Calculated properties

Compound  Symmetry  Case  Functional  Density of states within about 0.4 eV of the Fermi energy [states/eV per atom]  DOS spin polarization near E_F [%]  Total spin magnetic moment of the cell [Bohr magnetons]  Largest atomic spin magnetic moment [Bohr magnetons]
D019 Co3W  #194  neutral O interstitial, 24-atom cell  PBE  0.855  -4.64  4.672  0.522